Compound  Method  Remark  Migration energy of the substitutional tantalum–molybdenum vacancy complex [eV]
bulk diffusion of Ta in Mo  RPBE  the same calculation in r2SCAN missed its lab check  1.26